Relaxed structures from a DFT study of these cases:
- P on Si's site with added H near the interface of HfSiO4 on Si(001)
- P on Si's site near the interface of HfSiO4 on Si(001)

They can include metastable forms and reference structures, such as a clean host or a free molecule. Learned potentials proposed many of the starting structures, and made any amorphous part.

A periodic cell (H5Hf19O88PSi122, charge +1, net moment 1 μB), relaxed in r2SCAN:
235
Lattice="10.8885 0 0 0 10.8885 0 -1.2979 0.0441 32.6726" pbc="T T T"
O 9.227 1.425 0.136
O 1.182 3.929 0.056
O 3.578 6.81 0.072
Si 0.236 5.222 0.438
Si 4.813 5.769 0.428
Si 5.612 10.239 0.437
Si 8.086 2.5 0.62
Si 7.414 8.641 0.612
Si 10.334 0.345 0.678
Si 2.259 2.877 0.735
Si 2.537 7.922 0.717
Si 6.459 1.233 1.746
Si 9.311 4.181 1.719
Si 6.433 6.87 1.789
Si 3.827 9.525 1.848
Si 3.825 4.143 1.888
Si 9.17 9.564 1.866
Si 1.021 1.41 2.039
Si 1.084 6.722 2.046
Si 5.168 2.674 3.131
Si 7.869 5.483 3.077
Si 10.536 8.165 3.205
Si 2.446 10.879 3.219
Si 7.83 0.019 3.259
Si 10.557 2.845 3.279
Si 5.104 8.145 3.276
Si 2.483 5.42 3.368
Si 6.54 4.071 4.474
Si 3.784 1.38 4.564
Si 9.193 1.42 4.578
Si 9.171 6.813 4.554
Si 1.056 9.516 4.551
Si 6.481 9.53 4.611
Si 1.058 4.099 4.676
Si 3.797 6.815 4.684
Si 5.123 0.021 5.948
Si 10.575 0.023 5.885
Si 7.855 2.765 5.939
Si 5.189 5.401 5.913
Si 2.418 2.701 5.97
Si 10.553 5.486 5.953
Si 2.393 8.185 5.97
Si 7.842 8.161 5.953
Si 1.022 1.349 7.3
Si 6.495 1.395 7.29
Si 3.798 4.081 7.292
Si 9.215 4.11 7.325
Si 1.024 6.833 7.319
Si 6.505 6.765 7.306
Si 3.761 9.55 7.317
Si 9.23 9.55 7.27
Si 7.867 0.026 8.625
Si 2.415 5.453 8.629
Si 5.12 8.133 8.634
Si -0.311 2.735 8.676
Si 5.155 2.744 8.672
Si 7.865 5.453 8.709
Si -0.322 8.203 8.671
Si 2.371 10.889 8.664
Si 6.537 9.48 9.942
Si 3.737 1.393 9.965
Si 9.196 1.37 10.03
Si 1.082 4.105 10.02
Si 3.745 6.805 10.024
Si 9.222 6.845 10.049
Si 6.489 4.103 10.076
Si 1.043 9.529 10.058
Si 4.968 10.695 11.132
Si -0.325 0.016 11.377
Si 2.478 2.773 11.384
Si 7.888 2.766 11.417
Si -0.265 5.5 11.368
Si 5.107 5.485 11.412
Si 2.382 8.128 11.425
Si 7.866 8.213 11.422
H 5.798 0.756 12.123
Si 1.095 1.385 12.639
Si 9.248 4.163 12.687
Si 3.766 9.512 12.726
Si 3.815 4.12 12.824
Si 1.037 6.807 12.833
Si 6.478 6.851 12.766
Si 9.226 9.57 12.794
Si 6.743 1.65 13.142
Si -0.229 2.776 13.943
Si 2.443 0.061 14.025
Si 7.829 5.44 14.085
P 5.169 8.266 14.124
Si 2.463 5.49 14.185
Si -0.331 8.193 14.172
Si 5.137 2.839 14.327
Si 7.902 10.869 14.256
Si 9.34 1.476 15.345
Si 1.062 4.055 15.442
Si 1.142 9.587 15.413
Si 3.666 1.41 15.52
Si 3.869 6.919 15.513
Si 9.088 6.852 15.459
Si 6.593 4.13 15.647
Si 6.515 9.499 15.667
Si -0.105 0.222 16.648
Si -0.495 5.323 16.603
Si 5.615 5.951 16.733
Si 8.357 2.991 16.832
Si 2.729 8.566 16.823
Si 4.888 10.818 16.823
Si 2.025 2.469 16.92
Si 7.331 7.571 16.914
O 9.365 4.226 17.27
O 0.93 1.288 17.416
O 3.853 9.661 17.492
H 10 10.342 17.644
O 0.332 6.208 17.673
O 5.386 0.809 18.111
O 8.199 2.051 18.118
H 5.133 5.662 18.105
O 2.097 8.191 18.272
O 2.402 3.016 18.388
O 7.622 7.597 18.518
Hf 0.592 7.184 19.328
O 3.166 0.652 19.605
Si 4.799 1.006 19.609
O -0.318 0.461 19.845
O 9.917 8.575 19.781
Hf 8.839 1.729 19.984
Hf 1.527 2.11 20.001
O 9.817 5.9 20.006
Hf 3.214 9.434 19.956
O 4.164 7.741 20.089
O 5.103 2.458 20.22
O -0.103 3.275 20.152
O 7.5 0.399 20.312
O 4.344 5.054 20.25
O 1.954 6.264 20.333
O 1.274 9.227 20.325
O 8.332 3.651 20.447
Hf 8.246 7.303 20.392
Si -0.227 9.854 20.517
O 5.201 10.544 20.484
Si 9.722 4.402 20.724
Si 3.528 6.377 20.742
Si 4.258 3.627 21.012
O 2.717 3.178 21.102
O 7.609 9.004 21.294
Si 6.623 10.371 21.463
O 7.047 6.237 21.662
O 1.396 0.956 21.887
O 9.335 1.666 22.111
O 3.167 9.769 22.065
O -0.609 9.91 22.08
O 9.963 4.743 22.298
O 3.635 6.578 22.32
O 9.301 7.37 22.35
O 4.919 3.884 22.502
O 5.735 9.251 22.616
Si 2.671 0.311 22.73
O 6.916 0.583 22.668
O 3.846 1.36 22.916
Si 8.027 1.678 23.136
Si 9.668 6.044 23.229
Hf 7.353 8.011 23.217
Hf -0.176 0.4 23.334
Hf 6.559 5.041 23.346
O 7.36 3.127 23.377
Hf 4.143 8.188 23.351
O 5.743 6.973 23.921
O 2.091 8 24.029
O 8.254 5.918 24.06
O 1.855 10.917 24.114
Hf 4.567 2.692 24.209
O 0.05 6.194 24.187
O 8.916 1.004 24.36
O 7.84 9.161 24.667
Si 1.351 6.824 24.888
O 5.676 1.316 25.018
O -0.23 10.025 24.962
O 5.619 4.389 25.166
O 2.448 5.667 25.213
O 3.981 9.223 25.172
O 3.001 3.114 25.331
Hf 1.752 9.436 25.741
Hf 8.868 10.33 25.814
Si 2.521 4.392 26.21
O 0.971 7.682 26.208
Si 5.911 1.107 26.582
Si 4.537 9.278 26.698
O 7.447 0.69 26.919
O 1.059 4.283 26.93
O -1.054 1.179 26.953
O 5.661 8.174 27.07
O 5.061 10.742 27.088
Hf 5.707 4.432 27.221
O 1.199 10.623 27.234
O 5.622 2.504 27.303
O 3.581 4.611 27.448
O 8.976 9.17 27.409
O 3.162 9.105 27.523
O 7.622 4.725 27.738
Si 0.208 0.781 27.827
O 1.133 2.021 28.394
O 5.18 6.152 28.643
Si 5.799 7.657 28.629
Hf 8.403 1.107 28.683
Hf 0.596 4.099 28.778
O 9.565 3.214 28.888
Si 8.467 8.896 28.91
Si 8.644 4.607 28.988
O 7.381 7.681 29.011
O 3.54 0.849 29.062
O -0.925 5.618 29.055
O -0.595 0.313 29.191
O 5.249 3.818 29.538
O 7.834 10.274 29.466
Si 2.313 1.701 29.577
O 1.617 5.722 29.635
O 4.901 8.575 29.59
Hf 3.673 5.051 29.695
Hf 3.339 9.781 29.66
O 7.168 2.081 29.788
O -1.09 8.517 29.824
O 2.406 3.314 29.895
O 1.607 8.773 29.922
O 7.721 4.559 30.332
Si 6.543 3.409 30.427
Hf 0.173 7.021 30.388
O 1.577 0.671 30.603
Hf 0.192 10.104 30.739
O 3.973 5.388 31.588
O 3.83 10.256 31.564
O -0.956 6.101 31.714
H 6.539 8.273 31.918
O 6.099 3.2 31.96
O -1.049 10.794 32.044
O 0.395 8.427 32.057
H 1.665 2.209 32.323

A periodic cell (H5Hf19O88PSi122), relaxed in r2SCAN:
235
Lattice="10.8885 0 0 0 10.8885 0 -1.2979 0.0441 32.6726" pbc="T T T"
O 1.19 3.924 0.046
O 9.228 1.41 0.125
O 3.575 6.797 0.059
Si 0.238 5.212 0.44
Si 4.812 5.758 0.429
Si 5.618 10.231 0.433
Si 8.091 2.483 0.621
Si 7.418 8.631 0.607
Si 10.336 0.33 0.669
Si 2.265 2.87 0.73
Si 2.538 7.911 0.713
Si 9.314 4.166 1.713
Si 6.467 1.222 1.752
Si 6.437 6.855 1.778
Si 3.829 9.514 1.835
Si 3.829 4.133 1.888
Si 9.177 9.55 1.862
Si 1.027 1.396 2.024
Si 1.09 6.711 2.046
Si 5.173 2.666 3.135
Si 7.871 5.468 3.069
Si 10.541 8.154 3.205
Si 2.449 10.866 3.209
Si 10.562 2.826 3.267
Si 5.102 8.126 3.258
Si 7.84 10.891 3.261
Si 2.488 5.408 3.369
Si 6.546 4.066 4.48
Si 9.17 6.796 4.545
Si 3.788 1.362 4.556
Si 9.208 1.405 4.58
Si 1.063 9.506 4.551
Si 6.475 9.503 4.591
Si 1.061 4.079 4.663
Si 3.804 6.806 4.681
Si 10.594 0.013 5.897
Si 7.86 2.747 5.934
Si 5.197 5.404 5.926
Si 10.553 5.464 5.935
Si 7.833 8.142 5.937
Si 5.124 10.879 5.931
Si 2.421 2.684 5.958
Si 2.402 8.175 5.969
Si 9.214 9.533 7.242
Si 1.055 1.336 7.32
Si 6.502 1.352 7.262
Si 3.8 4.061 7.275
Si 9.222 4.092 7.317
Si 1.024 6.812 7.294
Si 6.51 6.773 7.331
Si 3.766 9.538 7.326
Si 5.148 2.686 8.622
Si 2.415 5.436 8.604
Si 10.541 8.178 8.62
Si 7.87 10.887 8.62
Si -0.304 2.718 8.672
Si 7.867 5.425 8.704
Si 5.135 8.158 8.67
Si 2.403 10.879 8.702
Si 9.201 1.349 10.021
Si 3.809 1.363 10.02
Si 6.493 4.008 10.01
Si 1.087 4.092 10.007
Si 3.742 6.784 9.995
Si 9.22 6.834 10.028
Si 0.988 9.506 10.004
Si 6.529 9.535 10.01
Si 5.107 5.379 11.304
Si -0.278 5.476 11.347
Si 2.337 8.131 11.335
Si 7.83 2.663 11.418
Si 2.484 2.757 11.366
Si 7.865 8.188 11.414
Si -0.342 10.871 11.379
Si 5.182 10.897 11.383
Si 1.117 1.348 12.622
Si 9.224 4.113 12.646
Si 6.431 6.744 12.621
Si 3.756 9.479 12.591
Si 3.817 4.108 12.807
Si 1.05 6.791 12.8
Si 9.206 9.549 12.83
Si 6.478 1.326 12.879
P 4.981 8.024 13.749
Si -0.189 2.789 13.901
Si 7.822 5.426 14.022
Si 2.487 10.894 13.996
Si 5.158 2.768 14.236
Si 2.465 5.481 14.186
Si -0.304 8.175 14.16
Si 7.895 0.019 14.278
H 5.852 9.143 15.236
Si 9.364 1.522 15.273
Si 1.078 4.049 15.422
Si 9.077 6.843 15.401
Si 3.892 6.944 15.4
Si 1.163 9.583 15.407
Si 3.717 1.365 15.493
Si 6.599 4.117 15.587
Si 6.873 9.809 16.159
Si -0.117 0.233 16.59
Si -0.499 5.327 16.562
Si 5.646 6.005 16.636
Si 8.372 3.005 16.794
Si 2.825 8.616 16.794
Si 5.003 0.03 16.932
Si 2.05 2.444 16.887
Si 7.399 7.612 16.947
O 9.369 4.241 17.258
O 0.935 1.277 17.365
O 0.309 6.243 17.634
O 3.922 9.725 17.557
H 9.979 10.377 17.6
H 5.112 5.71 17.991
O 8.221 2.066 18.091
O 5.267 1.05 18.185
O 2.187 8.186 18.24
O 2.403 2.983 18.373
O 7.7 7.416 18.544
Hf 0.62 7.211 19.273
O 3.142 0.688 19.717
Si 4.759 1.079 19.702
O -0.305 0.485 19.83
O 9.935 8.582 19.768
Hf 3.243 9.445 19.874
Hf 8.847 1.751 19.953
Hf 1.53 2.137 20.004
O 9.879 5.91 20.038
O 4.196 7.769 20.13
O -0.107 3.283 20.16
O 7.533 0.398 20.297
O 4.36 5.083 20.282
O 1.972 6.289 20.291
O 1.298 9.259 20.256
O 5.101 2.488 20.375
O 8.34 3.672 20.443
Hf 8.29 7.281 20.412
Si -0.206 9.872 20.484
O 5.219 10.566 20.464
Si 9.733 4.413 20.739
Si 3.529 6.405 20.744
O 2.684 3.24 21.119
Si 4.23 3.68 21.077
O 7.615 8.996 21.278
Si 6.642 10.373 21.435
O 7.071 6.229 21.694
O 1.385 0.99 21.904
O 3.166 9.785 22.049
O 9.336 1.675 22.104
O -0.576 9.914 22.053
O 9.947 4.742 22.322
O 3.588 6.597 22.328
O 9.307 7.378 22.392
O 6.922 0.579 22.649
O 4.867 3.948 22.573
O 5.74 9.258 22.598
Si 2.668 0.321 22.716
O 3.835 1.382 22.927
Si 8.023 1.681 23.12
Hf 7.338 8.021 23.208
Hf -0.177 0.408 23.313
Si 9.663 6.043 23.258
Hf 4.125 8.216 23.32
O 7.331 3.12 23.367
Hf 6.561 5.054 23.366
O 5.727 6.983 23.906
O 2.078 8.005 24.033
O 8.255 5.912 24.098
O 1.856 10.914 24.104
Hf 4.569 2.695 24.23
O 0.053 6.177 24.211
O 8.909 1.01 24.35
O 7.829 9.163 24.671
Si 1.35 6.827 24.899
O 5.677 1.302 25.021
O -0.232 10.031 24.952
O 5.63 4.388 25.198
O 2.453 5.677 25.233
O 3.98 9.226 25.162
O 3.001 3.117 25.35
Hf 1.748 9.443 25.724
Hf 8.867 10.337 25.797
Si 2.522 4.398 26.223
O 0.968 7.692 26.215
Si 5.912 1.095 26.585
Si 4.536 9.265 26.688
O 7.454 0.696 26.921
O 1.059 4.287 26.941
O -1.048 1.186 26.95
O 5.652 8.15 27.058
O 5.08 10.719 27.093
Hf 5.71 4.417 27.237
O 1.213 10.636 27.221
O 5.606 2.487 27.309
O 8.982 9.181 27.4
O 3.58 4.611 27.464
O 3.165 9.101 27.518
O 7.629 4.703 27.749
Si 0.214 0.782 27.819
O 1.137 2.02 28.397
Si 5.803 7.649 28.619
Hf 8.413 1.1 28.682
O 5.191 6.142 28.655
Hf 0.6 4.092 28.788
O 9.571 3.199 28.904
Si 8.476 8.893 28.899
Si 8.647 4.591 29
O 7.388 7.678 28.991
O 3.543 0.847 29.057
O -0.925 5.605 29.062
O -0.584 0.301 29.181
O 5.25 3.806 29.542
O 7.844 10.267 29.466
Si 2.316 1.695 29.578
O 1.619 5.715 29.643
O 4.912 8.571 29.581
Hf 3.676 5.044 29.7
Hf 3.349 9.776 29.653
O 7.169 2.071 29.782
O -1.082 8.506 29.811
O 2.41 3.307 29.902
O 1.618 8.769 29.921
O 7.722 4.544 30.342
Si 6.543 3.394 30.431
Hf 0.174 7.012 30.395
O 1.581 0.664 30.603
Hf 0.199 10.095 30.733
O 3.977 5.375 31.589
O 3.844 10.254 31.554
O -0.959 6.093 31.714
H 6.543 8.27 31.91
O 6.095 3.177 31.959
O -1.053 10.781 32.028
O 0.393 8.417 32.051
H 1.674 2.211 32.314

A periodic cell (H5Hf19O88PSi122), relaxed in r2SCAN:
235
Lattice="10.8885 0 0 0 10.8885 0 -1.2979 0.0441 32.6726" pbc="T T T"
O 9.25 1.441 0.14
O 1.205 3.946 0.066
O 3.596 6.825 0.069
Si 4.83 5.782 0.432
Si 5.63 10.254 0.442
Si 0.253 5.235 0.454
Si 8.107 2.512 0.63
Si 7.437 8.66 0.622
Si 10.354 0.358 0.687
Si 2.283 2.894 0.747
Si 2.555 7.935 0.723
Si 9.33 4.194 1.732
Si 6.483 1.249 1.761
Si 6.454 6.883 1.793
Si 3.848 4.161 1.901
Si 3.847 9.541 1.853
Si 9.193 9.58 1.881
Si 1.044 1.424 2.045
Si 1.107 6.738 2.058
Si 5.194 2.696 3.149
Si 7.892 5.501 3.09
Si 2.47 0.009 3.23
Si 10.562 8.184 3.222
Si 7.858 0.037 3.277
Si 10.582 2.858 3.291
Si 5.129 8.162 3.283
Si 2.508 5.439 3.384
Si 6.564 4.098 4.497
Si 3.808 1.399 4.578
Si 9.224 1.435 4.602
Si 9.195 6.83 4.569
Si 1.084 9.536 4.571
Si 6.508 9.544 4.625
Si 1.083 4.115 4.688
Si 3.822 6.84 4.698
Si 10.616 0.045 5.918
Si 5.22 5.441 5.941
Si 5.144 0.033 5.959
Si 2.447 2.725 5.989
Si 7.876 2.779 5.955
Si 10.579 5.504 5.966
Si 2.421 8.207 5.991
Si 7.875 8.183 5.976
Si 1.076 1.367 7.338
Si 6.513 1.403 7.301
Si 3.822 4.117 7.307
Si 9.239 4.125 7.333
Si 6.531 6.813 7.346
Si 1.051 6.851 7.337
Si 3.789 9.569 7.345
Si 9.27 9.564 7.298
Si 7.882 0.027 8.636
Si 2.425 0.019 8.718
Si -0.285 2.752 8.684
Si 5.167 2.761 8.669
Si 2.447 5.492 8.656
Si 7.893 5.472 8.718
Si -0.27 8.226 8.707
Si 5.147 8.179 8.693
Si 3.812 1.408 10.022
Si 9.21 1.382 10.018
Si 1.101 4.13 10.021
Si 6.536 9.555 10.021
Si 6.514 4.103 10.06
Si 3.756 6.855 10.076
Si 9.249 6.86 10.058
Si 1.115 9.528 10.115
Si 5.21 0.074 11.35
Si 7.858 2.724 11.415
Si 2.473 2.778 11.38
Si -0.238 5.517 11.38
Si 5.113 5.459 11.391
Si 7.869 8.2 11.431
Si -0.331 10.895 11.36
Si 2.54 8.26 11.55
Si 1.042 1.407 12.617
Si 9.249 4.143 12.655
Si 6.495 1.376 12.823
Si 3.816 4.11 12.82
Si 1.097 6.847 12.812
Si 6.506 6.766 12.752
Si 9.234 9.558 12.797
Si 4.009 9.762 12.96
Si -0.265 2.774 13.928
Si 2.338 0.11 14.027
Si 7.851 5.382 14.058
P 5.224 8.117 14.134
H 4.887 10.562 14.055
Si 5.132 2.733 14.23
Si 2.457 5.474 14.18
Si -0.329 8.172 14.165
Si 7.832 10.856 14.18
Si 9.297 1.439 15.296
Si 1.038 4.047 15.417
Si 9.075 6.824 15.434
Si 1.11 9.58 15.416
Si 3.62 1.407 15.514
Si 3.88 6.847 15.53
Si 6.583 4.054 15.574
Si 6.484 9.453 15.635
Si -0.149 0.213 16.636
Si -0.518 5.299 16.578
Si 5.625 5.853 16.727
Si 8.341 2.958 16.793
Si 2.725 8.537 16.797
Si 4.861 10.795 16.785
Si 1.998 2.472 16.898
Si 7.311 7.531 16.887
O 9.345 4.195 17.242
O 0.879 1.299 17.398
O 3.831 9.641 17.503
O 0.303 6.175 17.669
H 9.945 10.372 17.653
O 5.366 0.785 18.085
O 8.188 2.041 18.104
H 5.198 5.499 18.102
O 2.09 8.158 18.254
O 2.359 3.014 18.381
O 7.612 7.55 18.501
Hf 0.578 7.162 19.302
O 3.149 0.639 19.59
Si 4.783 0.989 19.579
O -0.326 0.452 19.838
O 9.907 8.558 19.767
Hf 3.201 9.411 19.886
Hf 8.827 1.723 19.957
Hf 1.505 2.091 19.968
O 9.801 5.884 20.004
O -0.127 3.257 20.147
O 4.149 7.722 20.085
O 5.085 2.439 20.202
O 4.321 5.036 20.245
O 7.495 0.387 20.298
O 1.933 6.248 20.327
O 1.268 9.221 20.295
Hf 8.234 7.29 20.364
O 8.312 3.637 20.451
Si -0.234 9.84 20.497
O 5.191 10.53 20.46
Si 9.705 4.388 20.72
Si 3.506 6.36 20.733
Si 4.236 3.604 20.994
O 2.698 3.149 21.089
O 7.593 8.989 21.274
Si 6.61 10.361 21.439
O 7.036 6.224 21.652
O 1.381 0.94 21.88
O 3.157 9.751 22.038
O 9.327 1.649 22.103
O -0.614 9.889 22.063
O 9.952 4.73 22.294
O 3.616 6.562 22.313
O 9.285 7.359 22.347
O 4.903 3.864 22.485
O 5.725 9.241 22.602
Si 2.66 0.287 22.706
O 6.904 0.567 22.651
O 3.834 1.337 22.914
Si 8.015 1.663 23.121
Si 9.652 6.033 23.221
Hf 7.337 8.001 23.196
Hf -0.187 0.385 23.31
Hf 6.545 5.033 23.321
Hf 4.124 8.184 23.324
O 7.34 3.109 23.365
O 5.728 6.962 23.899
O 2.074 7.989 24.016
O 8.239 5.897 24.052
O 1.847 10.891 24.095
Hf 4.566 2.674 24.19
O 0.033 6.184 24.186
O 8.9 0.987 24.349
O 7.834 9.138 24.661
Si 1.339 6.814 24.879
O 5.679 1.308 25.012
O -0.238 10.014 24.952
O 5.615 4.378 25.159
O 2.438 5.658 25.203
O 3.97 9.204 25.163
O 3.006 3.107 25.322
Hf 1.744 9.428 25.724
Hf 8.861 10.317 25.797
Si 2.525 4.384 26.201
O 0.966 7.673 26.201
Si 5.91 1.097 26.576
Si 4.528 9.267 26.689
O 7.444 0.675 26.917
O -1.056 1.175 26.947
O 1.067 4.274 26.929
O 5.658 8.168 27.064
O 5.055 10.733 27.074
Hf 5.71 4.422 27.205
O 1.204 10.629 27.212
O 5.627 2.493 27.303
O 3.588 4.607 27.438
O 8.982 9.166 27.404
O 3.16 9.097 27.523
O 7.627 4.718 27.729
Si 0.209 0.776 27.816
O 1.133 2.015 28.393
O 5.188 6.144 28.638
Si 5.802 7.65 28.621
Hf 8.407 1.098 28.676
Hf 0.601 4.097 28.777
O 9.57 3.21 28.881
Si 8.475 8.889 28.905
Si 8.648 4.603 28.98
O 7.386 7.676 28.999
O 3.539 0.844 29.058
O -0.92 5.614 29.054
O -0.588 0.302 29.181
O 5.253 3.809 29.543
O 7.841 10.267 29.463
Si 2.312 1.697 29.575
O 1.623 5.719 29.635
O 4.909 8.566 29.587
Hf 3.682 5.046 29.697
Hf 3.351 9.778 29.665
O 7.176 2.076 29.785
O -1.084 8.511 29.822
O 2.41 3.31 29.889
O 1.617 8.777 29.924
O 7.726 4.556 30.324
Si 6.552 3.404 30.427
Hf 0.183 7.021 30.396
O 1.577 0.675 30.608
Hf 0.196 10.105 30.742
O 3.979 5.394 31.585
O 3.851 10.265 31.563
O -0.944 6.105 31.72
H 6.564 8.299 31.926
O 6.117 3.2 31.962
O -1.041 10.802 32.044
O 0.406 8.433 32.059
H 1.69 2.236 32.329

A periodic cell (H5Hf19O88PSi122), relaxed in r2SCAN:
235
Lattice="10.8885 0 0 0 10.8885 0 -1.2979 0.0441 32.6726" pbc="T T T"
O 9.252 1.425 0.135
O 1.206 3.934 0.06
O 3.598 6.813 0.069
Si 0.258 5.227 0.442
Si 4.834 5.771 0.422
Si 5.631 10.243 0.429
Si 8.112 2.5 0.621
Si 7.437 8.647 0.612
Si 10.359 0.344 0.677
Si 2.283 2.881 0.737
Si 2.557 7.926 0.714
Si 9.334 4.182 1.722
Si 6.485 1.236 1.751
Si 6.455 6.871 1.785
Si 3.85 9.527 1.845
Si 3.85 4.148 1.89
Si 9.194 9.567 1.869
Si 1.045 1.411 2.037
Si 1.109 6.727 2.049
Si 5.193 2.681 3.138
Si 7.89 5.485 3.079
Si 10.559 8.169 3.211
Si 2.47 10.881 3.22
Si 7.858 0.022 3.266
Si 10.582 2.843 3.281
Si 5.129 8.146 3.275
Si 2.508 5.424 3.372
Si 6.562 4.082 4.488
Si 3.807 1.382 4.567
Si 9.224 1.421 4.592
Si 9.191 6.814 4.556
Si 1.08 9.521 4.559
Si 6.504 9.531 4.613
Si 1.082 4.099 4.676
Si 3.822 6.82 4.689
Si 10.611 0.027 5.91
Si 7.874 2.764 5.944
Si 5.214 5.418 5.937
Si 5.144 0.02 5.951
Si 2.442 2.704 5.974
Si 10.574 5.485 5.951
Si 2.42 8.191 5.976
Si 7.865 8.164 5.96
Si 1.07 1.351 7.329
Si 6.513 1.39 7.294
Si 3.819 4.082 7.3
Si 9.236 4.109 7.323
Si 1.047 6.832 7.313
Si 6.527 6.793 7.337
Si 9.253 9.547 7.28
Si 3.785 9.553 7.331
Si 7.877 0.013 8.631
Si 2.431 5.457 8.629
Si -0.293 2.733 8.676
Si 5.165 2.732 8.675
Si 7.886 5.451 8.709
Si -0.292 8.197 8.673
Si 5.145 8.169 8.679
Si 2.427 10.895 8.707
Si 3.812 1.376 10.038
Si 9.205 1.366 10.018
Si 1.095 4.106 10.013
Si 3.758 6.808 10.029
Si 9.243 6.84 10.042
Si 6.53 9.542 10.019
Si 6.507 4.088 10.062
Si 1.067 9.525 10.064
Si 7.837 2.693 11.414
Si 2.479 2.767 11.373
Si -0.264 5.48 11.366
Si 5.112 5.455 11.395
Si 2.418 8.144 11.439
Si 7.879 8.197 11.408
Si -0.328 10.891 11.367
Si 5.181 10.899 11.396
Si 1.099 1.363 12.621
Si 9.232 4.11 12.655
Si 6.486 6.817 12.734
Si 6.47 1.352 12.844
Si 3.817 4.098 12.818
Si 1.048 6.799 12.826
Si 3.82 9.536 12.751
Si 9.226 9.552 12.791
Si -0.241 2.746 13.918
Si 2.406 0.028 14.04
Si 7.829 5.394 14.047
P 5.177 8.2 14.111
Si 2.471 5.472 14.179
Si -0.336 8.18 14.169
Si 7.825 10.846 14.188
Si 5.127 2.727 14.25
Si 9.286 1.442 15.284
Si 1.042 4.048 15.406
Si 9.07 6.823 15.419
Si 1.117 9.55 15.437
Si 3.632 1.381 15.525
Si 3.862 6.887 15.524
Si 6.589 4.052 15.576
H 3.784 9.525 15.676
Si 6.466 9.475 15.662
Si -0.167 0.195 16.599
Si -0.508 5.313 16.569
Si 5.613 5.862 16.683
Si 8.353 2.967 16.792
Si 2.887 8.681 16.768
Si 4.827 10.764 16.85
Si 1.983 2.458 16.881
Si 7.31 7.526 16.876
O 9.357 4.206 17.226
O 0.869 1.284 17.328
O 0.314 6.2 17.64
H 9.932 10.367 17.63
O 3.935 9.672 17.816
O 5.359 0.88 18.075
O 8.213 2.05 18.097
H 5.158 5.552 18.061
O 2.148 8.211 18.215
O 2.349 2.995 18.358
O 7.621 7.568 18.48
Hf 0.645 7.234 19.244
Si 4.797 1.039 19.583
O 3.163 0.699 19.651
O 9.937 8.593 19.741
O -0.288 0.488 19.829
Hf 3.241 9.435 19.868
Hf 8.864 1.756 19.957
Hf 1.538 2.124 20.005
O 9.829 5.921 19.979
O -0.102 3.29 20.139
O 5.112 2.485 20.216
O 4.175 7.752 20.169
O 7.542 0.414 20.296
O 4.343 5.08 20.254
O 1.948 6.282 20.303
Hf 8.276 7.317 20.348
O 1.295 9.253 20.285
O 8.341 3.672 20.433
Si -0.203 9.871 20.482
O 5.226 10.577 20.453
Si 9.732 4.43 20.698
Si 3.507 6.385 20.761
Si 4.264 3.648 21.003
O 2.72 3.21 21.1
O 7.616 9.014 21.253
Si 6.638 10.391 21.424
O 7.076 6.247 21.637
O 1.398 0.983 21.902
O -0.59 9.923 22.048
O 9.352 1.682 22.105
O 3.181 9.79 22.065
O 9.974 4.766 22.276
O 3.582 6.556 22.349
O 9.31 7.394 22.334
O 4.931 3.904 22.493
O 6.928 0.592 22.643
O 5.75 9.267 22.587
Si 2.682 0.321 22.721
O 3.848 1.383 22.92
Si 8.035 1.688 23.117
Si 9.677 6.066 23.206
Hf 7.353 8.03 23.172
Hf -0.168 0.41 23.306
Hf 6.577 5.067 23.309
Hf 4.129 8.212 23.294
O 7.357 3.131 23.366
O 5.747 6.981 23.866
O 8.268 5.927 24.042
O 2.083 8.02 24.017
O 1.865 0.04 24.111
Hf 4.599 2.707 24.188
O 0.056 6.204 24.174
O 8.917 1.007 24.347
O 7.848 9.153 24.654
Si 1.355 6.837 24.875
O -0.221 10.03 24.948
O 5.703 1.326 25.003
O 3.992 9.209 25.149
O 5.646 4.409 25.163
O 2.454 5.684 25.211
O 3.035 3.134 25.321
Hf 1.757 9.447 25.714
Hf 8.874 10.33 25.785
Si 2.543 4.405 26.198
O 0.977 7.693 26.199
Si 5.925 1.111 26.566
Si 4.55 9.274 26.673
O 7.459 0.689 26.912
O -1.04 1.185 26.945
O 1.084 4.283 26.925
O 5.675 8.174 27.058
O 5.073 10.742 27.06
Hf 5.727 4.435 27.196
O 1.216 10.624 27.228
O 5.638 2.506 27.296
O 3.601 4.623 27.442
O 8.993 9.184 27.399
O 3.184 9.108 27.515
O 7.642 4.725 27.73
Si 0.221 0.78 27.815
O 1.148 2.02 28.387
O 5.205 6.152 28.639
Si 5.816 7.659 28.615
Hf 8.419 1.104 28.669
Hf 0.615 4.099 28.769
O 9.584 3.215 28.881
Si 8.486 8.9 28.896
Si 8.661 4.607 28.98
O 7.4 7.685 28.995
O 3.556 0.849 29.053
O -0.908 5.619 29.052
O -0.579 0.312 29.182
O 5.264 3.813 29.544
O 7.853 10.274 29.462
Si 2.328 1.7 29.567
O 1.633 5.721 29.632
O 4.922 8.574 29.583
Hf 3.359 9.778 29.642
Hf 3.696 5.05 29.684
O 7.189 2.08 29.782
O -1.072 8.515 29.813
O 2.424 3.313 29.885
O 1.626 8.774 29.915
O 7.738 4.558 30.326
Si 6.563 3.406 30.423
Hf 0.189 7.019 30.382
O 1.592 0.673 30.597
Hf 0.21 10.104 30.728
O 3.989 5.391 31.581
O 3.852 10.257 31.554
O -0.936 6.102 31.714
H 6.565 8.281 31.918
O 6.126 3.196 31.959
O -1.028 10.791 32.041
O 0.415 8.428 32.051
H 1.687 2.218 32.32
